DFT results

With RPBE//r2SCAN+rVV10, we obtain for the reaction BH3(g) → BH2* + H* (dissociative adsorption) at facing atoms of two dimer rows (bare Si and bare Si) on bare Si(001)-2×1 surface (2.36 nm² simulation cell) (remark: r2SCAN+rVV10 missed its lab check on barriers; the path was followed in a higher electronic state) an activation energy with respect to the adsorbed reactant of 0.72 eV, a ΔETS with reactants at infinite separation as reference of -0.35 eV and a reverse activation energy of 1.48 eV.

With ωB97M-V//r2SCAN+rVV10, we obtain for the reaction CH3* → CH2* + H* (decomposition of an adsorbed fragment; the group's H moves to a surface C atom that is two bonds from its site) at two neighbouring top atoms (C-CH3 and bare C) on otherwise H-covered 4H-SiC(000-1) (0.98 nm² cell) (remark: not checked against measurements) a ΔrE of -0.21 eV.

With r2SCAN + T-matrix and Boltzmann transport, we obtain for the Pd_C defect in diamond (carbon) (q = -1, S = 3/2, without phonon–carrier scattering, n_def = 1×10²⁰ cm⁻³) (remark: this method missed its lab check on dopants that give free carriers; leaves out scattering by the defect's spin or reorientation) a lattice thermal conductivity (LTC) at T = 200 K of 677 W/(m K), a lattice thermal conductivity (LTC) at T = 400 K of 464 W/(m K) and a lattice thermal conductivity (LTC) at T = 600 K of 412 W/(m K).

With PBE0-D3(BJ), we obtain for gaseous Fe(tfac)2 (tfac: trifluoroacetylacetonato) an E(S=1) − E(S=2) of 73.3 kJ/mol.

With LAK on r2SCAN geometries, we obtain for a Zn atom (bonded to 5 O; to 4 O without the defect; 3.83 Å from the defect) at an O vacancy holding two H (charge 0; as two H on metals; the missing O was bonded to 1 Ga and 2 Zn; nearest metals Zn at 1.5 Å, Zn at 2.7 Å, Zn at 2.8 Å, Zn at 3.5 Å and Ga at 3.5 Å) in a-InGaZnO4 (remark: such values missed their lab check; a learned potential made the glass; the structure isn't a minimum in HSE06; includes a lasting rearrangement of the glass; the sign means little, as η is near 1) a C_Q(⁶⁷Zn) of -27.1 MHz.

With rev-vdW-DF2, we obtain for F in place of one N atom in the top plane of the TiN(100) surface (F relaxes off the site) a signed vertical distance of F above the clean slab's top atoms of 1.21 Å, a deviation of the fluorine atom from the regular lattice position of 1.44 Å, a distance between F and the closest Ti atom of 2.14 Å, a distance between F and the closest N atom of 2.60 Å, a Bader charge on F of -0.81 e and a maximal displacement magnitude among host atoms of 0.16 Å.

With rev-vdW-DF2, we obtain for BF/Ir(211) a d(B_ads–Ir_surf), shortest of 2.25 Å and a boron–fluorine bond length in the adsorbate of 1.34 Å.

With scalar-relativistic r2SCAN, we obtain for an isolated pair of neutral Li and Ge atoms (lowest electronic state found, spin-unrestricted) a N↑ − N↓ at 1.3 Å separation of 1, a N↑ − N↓ at 1.4 Å separation of 1, a N↑ − N↓ at 1.5 Å separation of 3, a N↑ − N↓ at 1.6 Å separation of 3, a N↑ − N↓ at 1.8 Å separation of 3 and a N↑ − N↓ at 2 Å separation of 3.

With rev-vdW-DF2, we obtain for MoBr2/Mo(111) a shortest molybdenum-molybdenum bond from adsorbate to surface of 2.50 Å, a d(Br_ads–Mo_surf), shortest of 2.59 Å and a molybdenum–bromine bond length in the adsorbate of 2.65 Å.

With LDA, we obtain for ZrO2 (Pca2₁) doped with Ge at 6.25% of the cation sublattice ((001) film with εxx = εyy = 0% in the film plane, one Zr30Ge2O64 SQS supercell, all polar units switched together via the tetragonal phase) (remark: not checked against measurements) an energy barrier for polarization reversal of 22.7 meV per formula unit, an energy of the polarization-reversed state with respect to the starting state, for a fixed dopant arrangement of 9.7 meV per formula unit and a half of the polarisation reversal 2P_s along the c-axis of 47.8 μC/cm².

With r2SCAN+rVV10, we obtain for a coherent epitaxial Pd film on Au(100) (3 ML) a work function (WF) of 5.04 eV, a shortest adlayer–Au(substrate) interatomic distance, first adlayer of 2.80 Å, a Bader partial charge per atom in the first layer of 0.03 e, a magnitude of the Hirshfeld spin moment per top-layer atom of 0.42 μB and a d-band centre of the outermost atomic layer, referenced to the Fermi energy of -1.70 eV.

Calculations on Ga (Cmce) (r2SCAN structure, axes a < c < b) with HSE06 yield a ρ₀λ product along a (constant mean free path approximation) of 10.3 ×10⁻¹⁶ Ω m², a b-axis ρ₀λ figure of merit in the constant-mean-free-path approximation of 68.0 ×10⁻¹⁶ Ω m², a ρλ along the c axis at constant λ of 23.9 ×10⁻¹⁶ Ω m² and a ρλ product (constant mean free path, from the direction-averaged conductivity) of 19.5 ×10⁻¹⁶ Ω m².